1. AlAs [F-43m], under a constant hydrostatic pressure of 8 GPa, in tension along [100], other stresses relaxed, stress and strain counted from the hydrostatic state: DFT (r2SCAN) (remark: past the first instability in r2SCAN) true stress at 22.5% elongation 25.8 GPa, true stress at 25% elongation 28.5 GPa, true stress at 27.5% elongation 30.6 GPa, true stress at 30% elongation 31.6 GPa, true stress at 32.5% elongation 31.3 GPa, true stress at 35% elongation 28.7 GPa